Computed values

When UIrSi in Pnma (+0.5% biaxial strain in the (001) plane) is calculated with DFT (PBEsol), the longest U–neighbour distance in the first coordination sphere is 3.399 angstrom and the (001) out-of-plane strain is -0.595 %.

We ran PET-OMat-S (machine-learned potential) on CoNi12Cu3 in P4/mmm and found that its compression modulus is 193 GPa.